With PBEsol, with HSE06's band energies, we obtain for rhombohedral tetraaluminium tricarbide a size of the Seebeck coefficient with 10¹⁸ holes per cm³, by that model of 620 μV/K, a holes' density-of-states mass on HSE06's bands of 3.82 mₑ and a weighted hole mobility of 160 cm²/(V s).